{"formula": "Pd4Co3Fe3", "sg": "P3m1, trigonal", "xc": "GGA-PBEsol", "magnetization M [Bohr magnetons per atom]": 1.43}
{"formula": "WTiO5", "sg": "Pmc2_1, orthorhombic", "case": "uniaxially strained by +1.5% along [100], zero transverse strain", "xc": "vdW-DF2", "average electron effective mass [m₀]": 1.04}
{"formula": "GaInAl2N4", "sg": "C2/m", "xc": "HSE06 hybrid DFT", "shortest Al nearest-neighbour distance [Å]": 2.008, "d_max from Al to its first coordination shell [Å]": 2.161}
{"formula": "AlFeSi", "sg": "C2/m, monoclinic", "xc": "MACE-MPA-0 (machine-learned potential)", "min. optical phonon freq. at Γ (imag. as negative) [1/cm]": 126.6}
{"formula": "Pd3V", "sg": "P6_3/mmc, hexagonal", "case": "+0.75% biaxial strain parallel to (0001)", "xc": "HSE06 hybrid DFT", "computed band gap [eV]": 0.00}
{"formula": "Be4CdS2Se3", "sg": "I-4m2, tetragonal", "xc": "GGA-PBEsol", "c13 [GPa]": 58.39, "c33 [GPa]": 130.3, "c44 [GPa]": 46.02, "Poisson's ratio (Voigt–Reuss–Hill average)": 0.276, "polycrystalline P-wave velocity [km/s]": 5.620, "shear sound speed (polycrystalline) [km/s]": 3.125}
{"formula": "Li2Ba7Cd2P12O40", "sg": "P-1", "xc": "r2SCAN meta-GGA", "volumetric mass density [g/cm^3]": 4.098, "mean nearest-neighbor separation [Å]": 1.689, "a-axis length [Å]": 7.546, "cell parameter along the b axis [Å]": 7.795, "lattice parameter c [Å]": 15.73, "average distance from the Cd site to its 6 nearest neighbors [Å]": 2.432}
{"formula": "Al2Fe5Cr", "sg": "I4/mmm, tetragonal", "case": "under uniaxial strain of +2.4% in the [001] direction", "xc": "MS1", "magnetization M [Bohr magnetons per atom]": 0.55}
{"formula": "Ni2Pt2Co3Mn", "sg": "P-4m2, tetragonal", "xc": "PET-OMat-S (machine-learned potential)", "remark": "without LO-TO splitting", "top zone-centre optical mode [1/cm]": 240}
{"formula": "Mg2TaN3", "sg": "C2/c", "case": "+1.5% uniaxial strain along [010], other dimensions held", "xc": "DD-RSH-CAM", "computed minimum direct band gap [eV]": 3.899}
{"formula": "HfMnAu6", "sg": "C2/m", "xc": "PBEsol+DMFT", "long-time d-shell moment in the paramagnet (maximum over sites) [μ_B]": 3.916, "instantaneous d-shell moment (maximum over sites) [μ_B]": 3.988}
{"formula": "Cd3Hg3Se5Te", "sg": "P3m1", "xc": "GGA-PBEsol", "c44 [GPa]": 12.50, "Poisson's ratio (Voigt–Reuss–Hill average)": 0.369, "polycrystalline P-wave velocity [km/s]": 3.170, "shear sound speed (polycrystalline) [km/s]": 1.445, "Debye temperature (elastic) [K]": 156.8}